DFT results

HSE06 hybrid DFT predicts that a neutral Br-on-Cl antisite (Br_Cl) in a sheet of AgBrCl (36-atom cell, chemical potentials of the pure elements) (remark: doubtful: it includes the strain energy of another functional's geometry) has a defect formation energy of 0.05 eV.
HSE06 hybrid DFT gives a neutral Hf monovacancy (V_Hf) in HfZr₂CrN₄ (space group I4̄m2) (32-atom cell, chemical potentials of the pure elements) (remark: doubtful: it includes the strain energy of another functional's geometry) a defect formation energy of 3.45 eV.
DFT-LDA predicts that a neutral P monovacancy (V_P) in RbNa₂Cu₃P₂ (space group R3̄m) (32-atom cell, chemical potentials of the pure elements) (remark: doubtful: it includes the strain energy of another functional's geometry) has a defect formation energy of 3.02 eV.
rev-vdW-DF2 gives a neutral Ge monovacancy (V_Ge) (site 2 of 7) in Sn₅Si₂Ge₇ (space group R3m) (42-atom cell, chemical potentials of the pure elements) (remark: doubtful: it includes the strain energy of another functional's geometry) a defect formation energy of -0.28 eV.